gas-phase reaction Te(NEt2)2 → Te(NEt2) + NEt2 by ωB97M-V//PBE0-D3(BJ) (remark: not checked against measurements) => bond dissociation enthalpy at 298 K 165.1 kJ/mol, Gibbs energy of reaction at 298 K and 1 bar 105 kJ/mol, Gibbs energy of reaction at 500 K and 1 bar 63 kJ/mol, Gibbs energy of reaction at 700 K and 1 bar 23 kJ/mol
gas-phase reaction Zr(NMe2)3(dmp) → Zr(NMe2)3 + dmp, dmp: 3-dimethylaminopropyl by ωB97M-V//PBE0-D3(BJ) (remark: not checked against measurements) => bond dissociation enthalpy at 298 K 346.6 kJ/mol, Gibbs energy of reaction at 298 K and 1 bar 279 kJ/mol, Gibbs energy of reaction at 500 K and 1 bar 232 kJ/mol, Gibbs energy of reaction at 700 K and 1 bar 186 kJ/mol
gas-phase reaction MgCp(vinyl) → MgCp + vinyl by PBE0-D3(BJ) (remark: not checked against measurements) => bond dissociation enthalpy at 298 K 286.6 kJ/mol, reaction entropy at 298 K and 1 bar 143 J/(mol K)